Computed values

fluorine-terminated silicon (111) surface with one F on each topmost atom, recoil ejection of SiF from the surface, individual trajectory after a 7.628 eV surface-normal kick toward the vacuum on SiF as a whole, linked to the slab by 3 Si–Si bonds, its Si located 1.61 Å below the uppermost atom, 1.15 nm² cell at 0 K
functional: r2SCAN molecular dynamics
outward z-displacement of SiF at time 9.45 fs: 0.52 Å
outward z-displacement of SiF at time 20.08 fs: 1.03 Å
outward z-displacement of SiF at time 33.76 fs: 1.54 Å
outward z-displacement of SiF at time 50.28 fs: 2.03 Å
outward z-displacement of SiF at time 68.81 fs: 2.52 Å
outward z-displacement of SiF at time 91.69 fs: 3.04 Å